According to r2SCAN, a (110) slab of tetragonal MoPd₈ [I4/mmm, no. 139] (11.6-Å-thick slab) has a WF of 4.81 eV.
At the HLE17 level, orthorhombic SrNiAl₂ [Cmcm, no. 63] shows a calculated bandgap energy of 0.00 eV.